Simulation summary

| crystal | functional | shortest distance to an Al atom at the transition state of the lowest-barrier hop [Å] | height above the topmost atom of the clean surface at the saddle point of the lowest-barrier hop [Å] | Bader charge at the transition state of the lowest-barrier hop [e] | absolute Hirshfeld spin moment of the adatom at the saddle point of the easiest hop [Bohr magnetons] |
|---|---|---|---|---|---|
| Zr/Al(110) (single adatom) | r2SCAN+rVV10 | 2.71 | 1.07 | 0.66 | 0.00 |